DFT results

compound	symmetry	system	theory	result
Fe2Pt3Ni3	P4mm	-1% biaxial strain in the (001) plane	EAM (force field)	average volume per atom 12 Å3/atom
C1 Ge4	C2/m	-	GFN1-xTB (tight binding)	compression modulus 88 GPa